DFT results

With PET-MAD-S 1.6 (machine-learned potential), we obtain for AgCdInMgS4 in Cm, No. 8 (+3.6% [001]/[010] shear strain) a strain energy per atom of 1.334 meV per atom and a stress in shear of 0.515 GPa.

Calculations on Co6GeNi in P-6m2, No. 187 (+1.5% (0001) biaxial strain) with SevenNet-l3i5 (machine-learned potential) yield a strain energy per atom of 5.397 meV per atom and an average of the two in-plane principal stresses (tension taken as positive) of 5.047 GPa.

Calculations on CClLaN2 in P2_1/m, No. 11 (-1.2% (001) biaxial strain) with DFT (PBEsol) yield a strain energy per atom of 3.069 meV per atom and an average of the two in-plane principal stresses (tension taken as positive) of -2.537 GPa.

With PET-OMat-S (machine-learned potential), we obtain for InSb in Cmcm (+2% biaxial strain in the (100) plane) a strain energy per atom of 5.945 meV per atom and an average of the two in-plane principal stresses (tension taken as positive) of 1.494 GPa.